DFT results

With SCAN, we obtain for the (11-20) surface of MgCdTe2 [R3m] (11.4 Å film) (remark: doubtful: it includes the strain energy of another functional's geometry) a surface energy of 0.34 J/m².
Calculations on Mg replacing Ca (Mg_Ca) in Ca3 Nb1 O4 [No. 221] (substitution level 1/12) with DFT (PBEsol) yield a lattice constant a of 4.598 Å, a mean distance from the doped site to its 6 nearest neighbours of 2.182 Å and a change in volume per atom of -1.779 %.
With DFT (LDA), we obtain for a neutral C vacancy (site 1 of 2) in C [C2/m] (36-atom cell) (remark: doubtful: the moment doesn't fit the electron count, so bands are partly filled on this k-mesh) a computed gap between filled and empty levels of 0.000 eV.
Calculations on the (010) surface of IrWO5 [Amm2] (5.9 Å film) with DFT (PBEsol) yield a computed band gap of 0.00 eV.
With SevenNet-0 (machine-learned potential), we obtain for Sc3Al2N5 [C2/m] a shear modulus (Hill average) of 119.0 GPa and a Young's modulus (Hill average) of 307.6 GPa.
With DFT (LDA), we obtain for a sheet of SnBiSbTe4 [R3m] (1 layer) (remark: doubtful) an ionization potential of 5.23 eV.
Calculations on the Ag1 Al1 S1 Se1 (010) surface [No. 9] (slab thickness = 8.3 Å) with PBE0@PBE yield an ionization potential of 6.91 eV.
When PbS (Fm-3m) is measured, the ionisation energy is 5 eV (photoemission threshold). With vdW-DF-C09, we obtain for a (001)-oriented surface of galena (lead(II) sulfide) (slab thickness = 8.9 Å) an ionization potential of 4.57 eV.
Calculations on Sn replacing Zr (Sn_Zr) (site 1 of 2) in Hf1 N6 Nb2 Zr3 [No. 187] (Sn doping level: 8.33%) with DFT (r2SCAN) yield a density of states within about 0.4 eV of the Fermi level of 0.322 states/eV per atom.
Calculations on Li3Al2GaS6 [C2] with r²SCAN+D3(BJ)-ATM yield a mean electron effective mass of 0.29 electron masses.
Calculations on Zn replacing Ga (Zn_Ga) (next to 2 As and 2 P) in Al2 As3 Ga2 P1 [No. 6] (substitution level 1/8) with DFT (PBEsol) yield a substitution energy of 0.78 eV.
With DFT (PBEsol), we obtain for beta-strontium disilicide a density of states within about 0.4 eV of the Fermi level of 0.292 states/eV per atom.
Calculations on a neutral vacancy on the N sublattice (V_N) in Ge1 N4 Si2 [No. 122] (periodic cell with 28 atoms) with DFT (LDA) (remark: doubtful: the moment doesn't fit the electron count, so bands are partly filled on this k-mesh) yield a net spin moment of the cell of 0.546 μB and a largest spin moment on one atom of 0.173 μB.
In the lab, the (110) surface of CdTe (F-43m) shows an ionisation energy of 5.79 eV (single crystal, (110) face, 1x1 surface). With revPBE+D3, we obtain for the sphalerite-type cadmium telluride (110) surface (slab thickness = 6.8 Å) an ionization potential of 5.08 eV.
With DFT (PBE), we obtain for the Ir1 Mn3 (0001) surface [No. 194] (slab thickness = 4.0 Å) (remark: doubtful: it includes the strain energy of another functional's geometry) a surface energy of 2.51 J/m².
Calculations on Te substituting for Se (site 1 of 5) in Hf3Zr2Se10 [P-3m1] (1 in 30) with r²SCAN+D3(BJ) yield a substitution energy of 0.91 eV.